DFT results

compound & symmetry & system & theory & remark & result \\
\hline
monoclinic YNbSe4 & P2/m, no. 10 & molybdenum on the niobium site, sublattice concentration 1/4 & rev-vdW-DF2 & - & density of states within about 0.4 eV of the Fermi energy 0.358 states/eV per atom \\
HfZr2TiN4 & P2/m & W substituting for Zr (site 2 of 2), under +1.2% of biaxial strain in the (001) plane ({0001} on the underlying hexagonal axes), 25% W & WC & - & density of states within about 0.4 eV of the Fermi energy 0.391 states/eV per atom \\
2H-lead(II) iodide & - & 2D form, N = 3 layers & PBE+D3(BJ) & - & E_vac − E_VBM 6.16 eV \\
cubic ordered Si0.875Ge0.125 & P-43m, no. 215 & gallium on the germanium site, sublattice concentration 1/4 & r²SCAN & doubtful & substitutional energy 0.54 eV \\